DFT results

- Mg2 O6 Si1 Ti1 [#146], Bi on the Ti site, 1 in every 4 substituted: PBEsol net spin magnetic moment per cell 0.999 Bohr magnetons, max. atomic spin moment ms 0.176 Bohr magnetons
- ordered CoGe0.25Si0.75 [#146], neutral Ge vacancy defect, calculated in a cell of 32 atoms: PBEsol (remark: doubtful: the moment doesn't fit the electron count, so bands are partly filled on this k-mesh) net spin magnetic moment per cell 3.559 Bohr magnetons, max. atomic spin moment ms 0.404 Bohr magnetons
- Y3ScO6 [R3], Ba substituting for Y (site 1 of 3), 1 in 9: LAK net spin magnetic moment per cell 1 Bohr magnetons, max. atomic spin moment ms 0.206 Bohr magnetons
- K3As (potassium arsenide) [#194], Ca on the K site (11-fold site), doped with 5.56% calcium: PBEsol (remark: doubtful: the moment doesn't fit the electron count, so bands are partly filled on this k-mesh) net spin magnetic moment per cell 0.505 Bohr magnetons, max. atomic spin moment ms 0.014 Bohr magnetons
- ordered Ga0.5Al0.5As [#156], neutral As vacancy defect (site 2 of 6), calculated in a cell of 48 atoms: HSEsol (remark: doubtful) net spin magnetic moment per cell 0.500 Bohr magnetons, max. atomic spin moment ms 0.039 Bohr magnetons
- Al5 In1 N6 [#8], C on the N site (site 1 of 6), 1 in every 18 substituted: PBE net spin magnetic moment per cell 0.999 Bohr magnetons, max. atomic spin moment ms 0.279 Bohr magnetons
- zinc blende germanium carbide, neutral Li interstitial, calculated in a cell of 54 atoms: PBE (remark: doubtful) net spin magnetic moment per cell 0.239 Bohr magnetons, max. atomic spin moment ms 0.001 Bohr magnetons
- Al3 As6 Ga2 In1 [#156], C on the As site (site 2 of 6), doped with 4.17% carbon: PBE (remark: doubtful: the moment doesn't fit the electron count, so bands are partly filled on this k-mesh) net spin magnetic moment per cell 0.545 Bohr magnetons, max. atomic spin moment ms 0.107 Bohr magnetons
- N2 Se1 Th2 [#139], Br on the Se site, 1 in every 5 substituted: HSE06 (remark: doubtful) net spin magnetic moment per cell 0.258 Bohr magnetons, max. atomic spin moment ms 0.016 Bohr magnetons
- SnGe2SeTe2 [P3m1], neutral Te-on-Ge antisite (next to 6 Te), 24-atom cell: LDA (remark: doubtful: the moment doesn't fit the electron count, so bands are partly filled on this k-mesh) net spin magnetic moment per cell 1.391 Bohr magnetons, max. atomic spin moment ms 0.434 Bohr magnetons
- S5 Se3 Ti1 Zr3 [#156], Cl on the S site (site 5 of 5), doped with 6.67% chlorine: PBEsol (remark: doubtful) net spin magnetic moment per cell 0.958 Bohr magnetons, max. atomic spin moment ms 0.308 Bohr magnetons
- Co2FeSi [Fm-3m], neutral Co vacancy, 32-atom cell: PBEsol net spin magnetic moment per cell 39.84 Bohr magnetons, max. atomic spin moment ms 2.697 Bohr magnetons
- Pb5SeTe4 [I4/mmm], Sb substituting for Pb (next to 1 Se and 5 Te), 10% Sb: r2SCAN (remark: doubtful) net spin magnetic moment per cell 1 Bohr magnetons, max. atomic spin moment ms 0.278 Bohr magnetons
- Ge1 N4 Si2 [#6], C on the N site (site 4 of 8), doped with 12.5% carbon: PBE+D3(BJ) net spin magnetic moment per cell 1 Bohr magnetons, max. atomic spin moment ms 0.536 Bohr magnetons
- ScInN2 [R-3m], Mg substituting for In, under +1.6% of biaxial strain in the (0001) plane ({111} on the underlying cubic axes), 1 in 7: r2SCAN (remark: doubtful) net spin magnetic moment per cell 0.038 Bohr magnetons, max. atomic spin moment ms 0.003 Bohr magnetons
- Al2PAs [Pm], neutral Al vacancy (site 2 of 6), 24-atom cell: rSCAN (remark: doubtful: the cell, or its vacuum, may be too small for this result) net spin magnetic moment per cell 1 Bohr magnetons, max. atomic spin moment ms 0.184 Bohr magnetons
- ordered Cd0.6Zn0.4S [#8], neutral Zn vacancy defect (site 2 of 2), calculated in a cell of 30 atoms: PBE (remark: doubtful: the moment doesn't fit the electron count, so bands are partly filled on this k-mesh) net spin magnetic moment per cell 1.002 Bohr magnetons, max. atomic spin moment ms 0.130 Bohr magnetons
- willemite-II silicon nitride, neutral N interstitial, calculated in a cell of 28 atoms: LDA net spin magnetic moment per cell 1 Bohr magnetons, max. atomic spin moment ms 0.413 Bohr magnetons
- ordered Ge0.5Si0.5O2 [#82], Ga on the Ge site, 1 in every 5 substituted: PBE+D3 net spin magnetic moment per cell 1 Bohr magnetons, max. atomic spin moment ms 0.106 Bohr magnetons
- Be1 Mg2 S5 Zn2 [#160], As on the S site (next to 1 Be and 3 Zn), 1 in every 20 substituted: LDA (remark: doubtful: the moment doesn't fit the electron count, so bands are partly filled on this k-mesh) net spin magnetic moment per cell 0.555 Bohr magnetons, max. atomic spin moment ms 0.237 Bohr magnetons
- In1 N4 Y3 [#166], neutral In vacancy defect, in-plane biaxial strain of +1.2%, (0001) orientation (pseudocubic {111}), 32-atom simulation cell: PBE (remark: doubtful) net spin magnetic moment per cell 1.073 Bohr magnetons
- KLaTi2O6 [P4/mmm], neutral O vacancy (site 3 of 3), 40-atom cell: PBEsol (remark: doubtful: the moment doesn't fit the electron count, so bands are partly filled on this k-mesh) net spin magnetic moment per cell 0.516 Bohr magnetons, max. atomic spin moment ms 0.068 Bohr magnetons
- Al2 Ga3 In1 N6 [#156], C on the N site (next to 3 Ga and 1 In), 1 in every 18 substituted: PBEsol (remark: doubtful) net spin magnetic moment per cell 0.280 Bohr magnetons, max. atomic spin moment ms 0.032 Bohr magnetons
- Ga2 S2 Te1 [#109], Pb on the Ga site, 1 in every 12 substituted: rVV10 net spin magnetic moment per cell 0.991 Bohr magnetons, max. atomic spin moment ms 0.219 Bohr magnetons
- NiO (nickel(II) oxide) [#225], Al on the Ni site, doped with 25% aluminum: r²SCAN+rVV10 (remark: not the ground state; doubtful) net spin magnetic moment per cell 5.056 Bohr magnetons, max. atomic spin moment ms 1.453 Bohr magnetons
- In3 N7 Sc4 [#12], neutral In vacancy defect (site 2 of 2), calculated in a cell of 28 atoms: PBE (remark: doubtful: the moment doesn't fit the electron count, so bands are partly filled on this k-mesh) net spin magnetic moment per cell 2.029 Bohr magnetons, max. atomic spin moment ms 0.224 Bohr magnetons
- rhombohedral lithium niobate [#161], W on the Nb site, 1 in every 8 substituted: SCAN (remark: doubtful) net spin magnetic moment per cell 0.333 Bohr magnetons, max. atomic spin moment ms 0.167 Bohr magnetons
- MgSnN2 (magnesium tin nitride) [#160], C on the N site (next to 3 Mg and 1 Sn), 1 in every 14 substituted: PBEsol net spin magnetic moment per cell 1.074 Bohr magnetons, max. atomic spin moment ms 0.355 Bohr magnetons
- Br1 Cs1 I1 K1 [#25], neutral Br vacancy defect, +1% biaxial epitaxial strain on (100) (ordered-phase indexing), 32-atom simulation cell: r2SCAN (remark: doubtful) net spin magnetic moment per cell 1 Bohr magnetons
- wolframite-type ScTaO4 [P2/c], neutral Sc vacancy, 24-atom cell: PBEsol net spin magnetic moment per cell 3 Bohr magnetons, max. atomic spin moment ms 0.581 Bohr magnetons
- ZnSiN2 (zinc silicon nitride) [#160], neutral Zn vacancy defect, calculated in a cell of 28 atoms: LDA (remark: doubtful: the moment doesn't fit the electron count, so bands are partly filled on this k-mesh) net spin magnetic moment per cell 0.977 Bohr magnetons, max. atomic spin moment ms 0.243 Bohr magnetons
- Fe1 I1 P1 [#31], neutral antisite Fe on the P sublattice, calculated in a cell of 24 atoms: LDA (remark: doubtful) net spin magnetic moment per cell 3 Bohr magnetons